Computed values

Ga4InAgS4Se4 (P-42m, #111)
functional: PBEsol
polycrystalline transverse sound velocity: 1.967 km s⁻¹
Debye temperature (elastic): 228.7 K

Mn2NiSr (R3m, #160)
functional: LAK
remark: not the ground state; doubtful: it includes the strain energy of another functional's geometry
formation energy from the elements: 0.03 eV per atom